DFT results

[PBEsol on HSE06 geometries] 4H-SiC (space group P63mc), Fe on Si's site, 4H polytype, charge -1, spin 5/2, on the hexagonal site of Si, about C3v symmetry, nucleus: C with 4 Si at 1.88 to 1.89 Å, 4.76 Å from the atom with the most spin, mean of 3 alike: isotropic HFCC for ¹³C = 2.46 MHz, ¹³C anisotropic hyperfine parameter b (A∥ = a + 2b) = 0.51 MHz, N↑ − N↓ in the atom's Voronoi cell = 0.019 electrons